DFT results

Within TASK, the (001) surface of AlNbO4 (P2/c) (9.7 Å film) is found to have an ionisation energy of 6.91 eV. Within LDA, a two-dimensional crystal of NaH3O2 (Pbca, orthorhombic) (2 layers) is found to have an ionisation energy of 5.80 eV. Within HSE, the (0 1 0) surface of NbVO5 (P21/m, monoclinic) (9.2 Å film) is found to have an ionisation energy of 7.68 eV. Within vdW-DF3-opt2, the (1 1 0) surface of GaAl4N5 (I4/m, tetragonal) (4.6 Å film) is found to have an ionisation energy of 5.39 eV.